DFT results

GaAl2N3 in Imm2 by r²SCAN → aggregate shear-wave velocity VS 5.421 km/s, θD from elastic constants 811.9 K
LuYBa2O5 in No. 1 by MACE-MPA-0 (machine-learned potential) → aggregate shear-wave velocity VS 2.583 km/s, θD from elastic constants 323.8 K
Gd2Ni2GeSi in P-6m2 by GGA-PBEsol → aggregate shear-wave velocity VS 1.809 km/s, θD from elastic constants 231.0 K
ordered Hf0.5Zr0.5Ag5 in No. 139 by PET-OMAD-S (machine-learned potential) → aggregate shear-wave velocity VS 1.853 km/s, θD from elastic constants 239.4 K
Al2ZnCu2Se5 in No. 8 by GGA-PBEsol → aggregate shear-wave velocity VS 2.413 km/s, θD from elastic constants 289.3 K
RuLa2LiO6 in No. 12 by HSEsol (remark: not the ground state) → aggregate shear-wave velocity VS 2.672 km/s, θD from elastic constants 393.0 K
BiYK2Se3S in No. 6 by PET-OMat-S (machine-learned potential) → aggregate shear-wave velocity VS 2.203 km/s, θD from elastic constants 235.0 K
In2SnTe3S2 in P1 by GGA-PBEsol → aggregate shear-wave velocity VS 1.242 km/s, θD from elastic constants 125.3 K
Bi3K3Te2SSe3 in No. 8 by PET-MAD-S 1.6 (machine-learned potential) → aggregate shear-wave velocity VS 1.783 km/s, θD from elastic constants 185.2 K
FeRh3Al2 in P4/mmm by optPBE-vdW → aggregate shear-wave velocity VS 3.199 km/s, θD from elastic constants 445.8 K
Nb2InScO8 in No. 3 by r²SCAN → aggregate shear-wave velocity VS 3.525 km/s, θD from elastic constants 515.4 K
ZnAuSc2 in No. 123 by GGA-PBEsol → aggregate shear-wave velocity VS 2.534 km/s, θD from elastic constants 318.4 K
ordered Rb0.5Cs0.5AgAuP in No. 5 by PET-OMat-S (machine-learned potential) → aggregate shear-wave velocity VS 0.897 km/s, θD from elastic constants 94.04 K
ordered K0.5Na0.5AuSe in No. 38 by HSE06 → aggregate shear-wave velocity VS 0.939 km/s, θD from elastic constants 100.6 K
AlGaInN3 in No. 8 by GGA-PBEsol → aggregate shear-wave velocity VS 3.923 km/s, θD from elastic constants 564.5 K
ordered Sr0.5Ca0.5O in No. 141 by vdW-DF-C09 → aggregate shear-wave velocity VS 4.120 km/s, θD from elastic constants 547.7 K
ordered RaMg2Se2.5S0.5 in No. 5 by PET-MAD-S 1.6 (machine-learned potential) → aggregate shear-wave velocity VS 2.343 km/s, θD from elastic constants 258.7 K
CdZn3TeSSe2 in Amm2 by MACE-MPA-0 (machine-learned potential) → aggregate shear-wave velocity VS 1.913 km/s, θD from elastic constants 215.8 K
AlCu in No. 51 by r²SCAN → aggregate shear-wave velocity VS 3.218 km/s, θD from elastic constants 455.5 K
ZnPd2Pt in No. 47 by GGA-PBEsol → aggregate shear-wave velocity VS 1.938 km/s, θD from elastic constants 268.4 K
InAl2Ir3Ru3Zr3 in No. 44 by MACE-MPA-0 (machine-learned potential) → aggregate shear-wave velocity VS 2.700 km/s, θD from elastic constants 356.0 K
ordered Mg0.5Hg0.25Zn0.25Te0.5Se0.5 in No. 25 by LDA → aggregate shear-wave velocity VS 1.736 km/s, θD from elastic constants 191.7 K
CdLiCsTeSe in No. 20 by PET-OMat-S (machine-learned potential) → aggregate shear-wave velocity VS 1.315 km/s, θD from elastic constants 136.8 K
Ga3LuY3B in No. 8 by GGA-PBEsol → aggregate shear-wave velocity VS 2.743 km/s, θD from elastic constants 328.5 K
ordered Cd0.5Hg0.25Zn0.25Se in No. 82 by MACE-MPA-0 (machine-learned potential) → aggregate shear-wave velocity VS 1.598 km/s, θD from elastic constants 174.7 K
YAgSe2 in P2/m by GGA-PBEsol → aggregate shear-wave velocity VS 1.849 km/s, θD from elastic constants 210.8 K
Al8PtPd3 in No. 221 by PET-OMAD-S (machine-learned potential) → aggregate shear-wave velocity VS 2.753 km/s, θD from elastic constants 357.6 K
Mo3Cu in Cmmm by GGA-PBEsol → aggregate shear-wave velocity VS 2.970 km/s, θD from elastic constants 407.1 K
Cu2CoPt6W3 in No. 65 by EAM (force field) → aggregate shear-wave velocity VS 1.634 km/s, θD from elastic constants 224.5 K
CaH2 in Fm-3m by r²SCAN → aggregate shear-wave velocity VS 4.415 km/s, θD from elastic constants 612.9 K
Ga6N5As in No. 157 by GGA-PBEsol → aggregate shear-wave velocity VS 3.775 km/s, θD from elastic constants 533.8 K
GaTlLa4Mg2N2 in No. 139 by GGA-PBEsol → aggregate shear-wave velocity VS 2.610 km/s, θD from elastic constants 304.8 K